B2GP-PLYP-D3(BJ)//ωB97X-D3(BJ) run on gaseous Fe(CO)3(N2), name: tricarbonyl(dinitrogen)iron (remark: not checked against measurements; spin-contaminated) finished: ionisation energy (vertical) = 7.59 eV, electron affinity at the fixed neutral geometry = 0.66 eV, electron affinity E(optimized neutral) − E(optimized anion) = 1.63 eV, VDE of the anion = 1.63 eV